tetragonal PbSi$_{4}$Ge$_{5}$ (I$\bar{4}$m2) by SevenNet-0 (machine-learned potential) (remark: without LO-TO splitting) → top zone-centre optical mode 343 cm^-1
cubic NiRuSi (F$\bar{4}$3m) by r²SCAN (remark: without LO-TO splitting) → top zone-centre optical mode 292 cm^-1